[a learned potential, Reuss's bound at 300 K, on a structure that the potential relaxed and DFT didn't] SrOs4Sb12 (Im-3): Reuss-averaged bulk modulus BR at 300 K (ML potential) = 106.6 GPa
[PET-OMAD, Reuss's bound at 300 K (on a structure that the potential relaxed and DFT didn't)] half-Heusler TaRuSb: Reuss-averaged bulk modulus BR at 300 K (ML potential) = 176 GPa
[a learned potential, Reuss's bound at 300 K, on a structure that the potential relaxed and DFT didn't] K₂Sr₂PbO₅ (#2): Reuss-averaged bulk modulus BR at 300 K (ML potential) = 73.7 GPa
[a learned potential, Reuss's bound at 300 K, on a structure that the potential relaxed and DFT didn't] AgZnAl (#62): Reuss-averaged bulk modulus BR at 300 K (ML potential) = 80.5 GPa
[PET-OMat, Reuss's bound at 300 K, on a structure that the potential relaxed and DFT didn't] Lu2NiBeB8 (Amm2): Reuss-averaged bulk modulus BR at 300 K (ML potential) = 181.4 GPa
[PET-OMat, Reuss's bound at 300 K, on a structure that the potential relaxed and DFT didn't] DyHg (Pm-3m): Reuss-averaged bulk modulus BR at 300 K (ML potential) = 60.4 GPa
[PET-OMAD, Reuss's bound at 300 K, on a structure that the potential relaxed and DFT didn't] ordered Na₀.₅Li₀.₅HgBi (#115): Reuss-averaged bulk modulus BR at 300 K (ML potential) = 39.4 GPa
[PET-OMat, Reuss's bound at 300 K (on a structure that the potential relaxed and DFT didn't)] CuNi₃O₄ (#65): Reuss-averaged bulk modulus BR at 300 K (ML potential) = 165 GPa